Computed values

1. KLiCd2Bi2 (No. 164), temperature: 300, doping: 20: a relaxation time of 10 fs in r2SCAN with spin-orbit coupling peak thermoelectric power factor (PF) for holes at 300 K with a constant relaxation time of 10 fs 19.7 μW/(cm K²)
2. Hg2TeS (No. 122), temperature: 300, doping: 20: a relaxation time of 10 fs in r2SCAN with spin-orbit coupling peak thermoelectric power factor (PF) for holes at 300 K with a constant relaxation time of 10 fs 5.1 μW/(cm K²)